LaPdAsF (space group P4/nmm) by PBEsol -> density of states within about 0.2 eV of the Fermi energy 0.911 states/eV per atom, modulus of rigidity (Hill average) 41.85 GPa, modulus of elasticity (Hill average) 110.9 GPa, elastic stiffness coefficient c11 158.4 GPa, elastic stiffness coefficient c12 70.23 GPa, elastic stiffness coefficient c13 89.17 GPa
BaLaCoS4 (space group I4mm) by PBEsol -> formation energy -1.53 eV/atom
barium magnesium oxide Ba3MgO4 (space group R-3c) by r2SCAN+D4 -> volume 18.7 A^3/atom
AgAlGeS4 (space group I-4) by PET-OMAD-S (machine-learned potential) -> elastic stiffness coefficient c44 27.33 GPa, Poisson's ratio (Voigt–Reuss–Hill average) 0.290, longitudinal wave velocity of the polycrystalline aggregate 4.209 km s⁻¹, vt (polycrystal) 2.287 km s⁻¹, elastic Debye temperature θD 271.7 K
Ni3Pd (space group Fmmm) by HSE06 -> maximum local spin moment 1.096 μ_B
Ta2Nb2Mn intermetallic (space group Fmmm) by HSE06 -> density of states within about 0.4 eV of the Fermi energy 0.690 states/eV per atom
Al2B2AsP3 (space group Pm) by PBEsol (remark: doubtful) -> static dielectric constant ε0 11.7
FeNbO4 (space group Pnc2) by r2SCAN (remark: not the ground state) -> formation energy -2.36 eV/atom
MgZr2Ti (space group P4/mmm) by N12-SX -> density of states within about 0.2 eV of the Fermi energy 0.513 states/eV per atom
Co3Cu (space group I4/mmm) by HSE03 -> minimum optical phonon frequency ω_min at the Γ point (imaginary modes negative) -120.9 cm-1
SnGeSi6 (space group P3m1) by PBEsol -> minimum optical phonon frequency ω_min at the Γ point (imaginary modes negative) 51.80 cm-1
Ba3NF3 (space group P21/m) by HSE06 -> computed Eg^dir 2.702 eV
Ba2CN2BrI (space group Cm), 6 GPa by r2SCAN -> computed Eg^dir 4.273 eV
scandium cobalt aluminum germanide Sc3CoAl3Ge2 (space group P-62m), biaxially strained by +0.5% in the (10-10) plane by HSE06 -> volume 16.9 A^3/atom
strontium calcium tin oxide SrCaSnO4 (space group Pmc21) by r2SCAN -> volume 13.9 A^3/atom
nickel indium antimonide Ni9In2Sb (space group P-3m1) by PBEsol -> volume 12.4 A^3/atom
Ag2HfSeTe2 (space group Cmc21) by PET-OMat-S (machine-learned potential) -> volume 26.3 A^3/atom
HfZr3N4 (space group Pm-3m) by PBEsol -> bulk modulus 274 GPa
CaZn3S2Se2 (space group R3m) by r2SCAN -> me* 0.19 m0
InAl3P2Sb2 (space group Cm) by HSE06 -> computed bandgap energy 1.60 eV
CuSc2AsS2 (space group I-4m2) by PET-OMAD-S (machine-learned potential) -> minimum optical phonon frequency ω_min at the Γ point (imaginary modes negative) 34.94 cm-1
InAl4NAs4 (space group Imm2) by MACE-MPA-0 (machine-learned potential) -> modulus of rigidity (Hill average) 29.64 GPa, modulus of elasticity (Hill average) 79.31 GPa, Poisson's ratio (Voigt–Reuss–Hill average) 0.338, hardness (Vickers, empirical estimate) 4.476 GPa, longitudinal wave velocity of the polycrystalline aggregate 5.353 km s⁻¹, vt (polycrystal) 2.648 km s⁻¹
cubic perovskite BaFeO3, 6 GPa by OFR2 -> density of states within about 0.2 eV of the Fermi energy 0.225 states/eV per atom, spin polarization around the Fermi energy -25.19 %, maximum local spin moment 2.819 μ_B
MnFe2Pt intermetallic (space group I4/mmm) by PBEsol (remark: not the ground state; without LO-TO splitting) -> maximum zone-center phonon frequency (no LO-TO splitting) 299 cm-1
K2CaH3F (space group Immm), biaxially strained by +0.5% in the (001) plane by HSE06 -> minimum optical phonon frequency ω_min at the Γ point (imaginary modes negative) 60.65 cm-1
iridium lead germanide Ir2PbGe (space group P-6m2) by rev-vdW-DF2 -> volume 19.4 A^3/atom
LaCo2Si2 (space group I4/mmm), on the lattice of LaOs2Si2 by r2SCAN+rVV10 -> magnetic moment 0.33 μB per atom
CsPd2H (space group Fd-3m) by mBEEF -> formation energy -0.14 eV/atom
magnesium copper oxide MgCuO2 (space group Cmme) by r2SCAN -> density of states within about 0.2 eV of the Fermi energy 0.253 states/eV per atom
Cu3Al intermetallic (space group Pmm2) by MACE-MPA-0 (machine-learned potential) -> volume 12.6 A^3/atom
NbCd2Ag intermetallic (space group P4/mmm) by WC -> formation energy 0.04 eV/atom
Sc2HfIr2 intermetallic (space group P-3m1), +1.5% [11-20] uniaxial strain by HSE06 -> computed bandgap energy 0.00 eV